Computed values

## MnNb3O8 (Cm, No. 8)
r2SCAN+U results
elastic constant C46: 2.2 GPa

## CrF6H2K (C2/c, No. 15)
r2SCAN+U results
atomic volume: 13 Å³/atom

## Cu4S3Te (Pmn21, No. 31)
r²SCAN results
shortest Cu–S bond length: 2.23 Å
shortest Cu–Te bond length: 2.52 Å

## Al4Ca (I4/mmm, No. 139)
r²SCAN results
average Bader volume of Ca: 15.2 Å^3
average Bader volume of Al: 21.5 Å^3